{"compound": "ZrSnTe4", "space_group": "Cmc21", "method": "r2SCAN and r2SCAN+rVV10", "electronic part of the relative permittivity (εel)": 12.7, "ionic contribution to the dielectric constant": 3.59, "refractive index": 3.56, "refractive index anisotropy (Δn)": 0.802, "below-bandgap Fresnel reflectance": 0.315, "electronic polarisability [Å³ per formula unit]": 36.5}